{"compound": "C3H5I5NNb", "space_group": "Pna21", "method": "PET-MAD-S 1.6+D3(BJ) (machine-learned potential)", "remark": "without LO-TO splitting", "highest phonon wavenumber at q = 0 (without LO–TO splitting) [cm^-1]": 3110}
{"compound": "Li2ReI6", "space_group": "P-31m, trigonal", "method": "rVV10", "remark": "not the ground state; without LO-TO splitting", "highest phonon wavenumber at q = 0 (without LO–TO splitting) [cm^-1]": 230}
{"compound": "C4H4N6S2", "space_group": "C2/c", "method": "rVV10", "remark": "without LO-TO splitting", "highest phonon wavenumber at q = 0 (without LO–TO splitting) [cm^-1]": 3176}
{"compound": "Sr2La2NiW2O12", "space_group": "R-3m, rhombohedral", "method": "PET-OMat-S (machine-learned potential)", "remark": "without LO-TO splitting", "highest phonon wavenumber at q = 0 (without LO–TO splitting) [cm^-1]": 824}
{"compound": "K2LiCrH6", "space_group": "P-3m1, trigonal", "method": "WC", "remark": "without LO-TO splitting", "highest phonon wavenumber at q = 0 (without LO–TO splitting) [cm^-1]": 1518}
{"compound": "Fe7Pt2Ni5", "space_group": "P4/mmm", "method": "PET-OMat-S (machine-learned potential)", "remark": "without LO-TO splitting", "highest phonon wavenumber at q = 0 (without LO–TO splitting) [cm^-1]": 271}
{"compound": "HgPbSTe", "space_group": "R3m, rhombohedral", "method": "vdW-DF2", "remark": "without LO-TO splitting", "highest phonon wavenumber at q = 0 (without LO–TO splitting) [cm^-1]": 138}
{"compound": "calcium thioaluminate (CaAl2S4)", "space_group": "I422, tetragonal", "system": "uniaxially strained by -0.8% along [100]", "method": "PBEsol", "remark": "without LO-TO splitting", "highest phonon wavenumber at q = 0 (without LO–TO splitting) [cm^-1]": 508}